First-principles data

DFT-r2SCAN predicts that a randomly substituted solid solution of Lu0.75Sc0.25Ag4 (space group No. 87) has a volume of 18.4 Å3/atom. DFT-r2SCAN predicts that the (101) facet of Ti6In2N (space group No. 139) (Ti termination above Ti2In) has a Ti magnetic moment (topmost sites, within atomic spheres) of 0.74 μB. RPA+ on r2SCAN's orbitals gives gallium hopping between interstitial positions in ZnS (zinc-blende, q = +3) (remark: this method missed its lab check) a migration barrier in all three dimensions of 2.17 eV. r2SCAN+rVV10 with HSE06 band edges gives Pd vacancy in Pd(NO3)2 (space group P21/c) an unpaired-spin count for q = 0 of 0.00, an unpaired-spin count for q = -1 of 1 and an unpaired-spin count for q = -2 of 0.00. r2SCAN with HSE06 band edges predicts that antimony substituting for tellurium in Sc2TeO6 (space group No. 136) (remark: further charges may be stable) has an ε(0/-1) − E_v of 0.61 eV and an E_c − ε(0/-1) of 3.74 eV. r2SCAN+rVV10 with HSE06 band edges predicts that chlorine substituting for oxygen in β-Tl2TeO3 (crystallographic site 4e, x/a = 0.11, y/b = 0.7, z/c = 0.34) (remark: further charges may be stable) has an ε(+1/-1) − E_v of 2.41 eV and an E_c − ε(+1/-1) of 0.68 eV. r2SCAN+rVV10 with HSE06 band edges predicts that Li on Cd's site in Cd2SeS (space group P3m1) (site 1a at 0 0 0) has an ε(0/-1) − E_v of 0.12 eV and an E_c − ε(0/-1) of 1.61 eV. DFT-r2SCAN gives the (20-1) facet of CuGeSiP3 (space group No. 8) (P termination above Cu) a WF of 5.34 eV. r2SCAN with HSE06 band edges gives potassium substituting for barium in BaSrO2 (space group No. 166) (remark: further charges may be stable) a ZPL of the conduction-band-to-defect transition (initial charge state 0) of 3.35 eV. r2SCAN+rVV10 gives Ba2RhGe (space group No. 160) a layer thickness z_max − z_min from atomic coordinates of 4.07 angstrom, a basal spacing of the crystal of 8.74 angstrom and a min. interlayer contact length of 5.04 angstrom. DFT-r2SCAN gives cubic BaVO3 a magnetization M of 0.20 μB per atom. r2SCAN with HSE06 band edges gives hydrogen at an interstitial site in beta-Ca2SiO4 (space group No. 14) (growth conditions giving the lowest defect formation energy) an E_f(q = +1, E_F = E_VBM) of -1.88 eV and an E_f(q = -1, E_F = E_VBM) of 6.23 eV. r2SCAN with HSE06 band edges gives a copper-site vacancy in Cu2In2TeS3 (space group No. 5) (growth conditions giving the lowest defect formation energy) a defect formation energy E^f for a mid-gap Fermi level of 0.35 eV. r2SCAN+U+rVV10 predicts that LiTi2I6 (space group No. 2) has an ionization potential (IP) of the isolated layer of 5.39 eV, a χ (monolayer) of 4.65 eV, a layer thickness z_max − z_min from atomic coordinates of 3.49 angstrom, a lattice strain on going from bulk to free-standing monolayer of 0.0 %, a basal spacing of the crystal of 6.85 angstrom and a min. interlayer contact length of 4.18 angstrom. Experiment gives Sn2S3 (Pnma) an ionisation energy of 4.66 eV (single crystal, 300 K, XPS). r2SCAN+rVV10 predicts that the (001) facet of ottemannite Sn2S3 (space group No. 62) (S termination above Sn, from the bulk band edges) has an ionization potential (IP) of 5.41 eV. PBE0 predicts that the magnesium-hafnium pair (Mg_Al–Hf_Al) in θ-Al2O3 has an association energy (positive means attraction) for Hf_Al^{•} + Mg_Al^{×} → (Hf_Al–Mg_Al)^{•} of 0.25 eV, an association energy (positive means attraction) for Hf_Al^{•} + Mg_Al′ → (Hf_Al–Mg_Al)^{×} of 0.67 eV, an association energy (positive means attraction) for Hf_Al^{×} + Mg_Al′ → (Hf_Al–Mg_Al)′ of 0.18 eV and an association energy (positive means attraction) for Hf_Al′ + Mg_Al′ → (Hf_Al–Mg_Al)′′ of -0.17 eV.